Calculated properties

| formula | symmetry | method | excess enthalpy over a mechanical mixture of F-43m BSb and F-43m BP [meV atom⁻¹] |
|---|---|---|---|
| B4Sb3P | P-43m | PET-OMAD-S+D3(BJ) (machine-learned potential) | 72.35 |